- PdFeCl<sub>5</sub> (C2/c): r2SCAN+U+rVV10 nearest neighbours (Fe–Cl) 2.15 Å, nearest neighbours (Pd–Cl) 2.31 Å
- beta-silicon nitride, P<sub>Si</sub>-Ti<sub>Si</sub> pair: r²SCAN metastable transition level above valence band (0/-1) 3.75 eV, metastable transition level above valence band (-1/-2) 3.69 eV